Calculated properties

r²SCAN+rVV10 run on Al3PAsSb [C222_1, #20], Sn atom occupying an Al lattice site (Sn_Al) (next to 2 P and 2 Sb), 1/12 substitution finished: calculated maximum gap around the Fermi energy = 1.143 eV, calculated gap between the highest occupied and lowest unoccupied levels = 0.000 eV
vdW-DF-cx run on Y2ScIn3Se6 [C2/m, #12], Pb atom occupying an In lattice site (Pb_In) (site 2 of 2), 1/12 substitution finished: calculated maximum gap around the Fermi energy = 0.310 eV, calculated gap between the highest occupied and lowest unoccupied levels = 0.000 eV